First-principles data

Q: What does r2SCAN give for TiPS [Immm]?
A: The absorptance averaged over the solar spectrum in the opaque limit is 53 %, the visible light transmission (VLT) through a 10 nm film is 25 %, the hyperbolic bandwidth is 0.00 eV and the ⟨ε2^inter⟩ (800–2500 nm) is 14.

Task: estimate the r2SCAN+rVV10 result for C₁₁H₈Br₂ [P1̄].
Answer: formation energy per atom 0.00 eV per atom